Calculated properties

According to HSE, Ni on Si's site in 4H-SiC (space group P63mc) (4H polytype, charge -1, spin 3/2, on the hexagonal site of Si, about C3v symmetry, nucleus: C with 4 Si at 1.88 to 1.90 Å, 4.77 Å from the atom with the most spin, mean of 3 alike) has a smallest-magnitude principal value of the ¹³C hyperfine tensor of 1.95 MHz, an intermediate-magnitude principal value of the ¹³C hyperfine tensor of 1.96 MHz, a ¹³C hyperfine tensor eigenvalue with the largest absolute value of 3.42 MHz and a core-polarization correction to the ¹³C Fermi-contact hyperfine coupling of -0.33 MHz.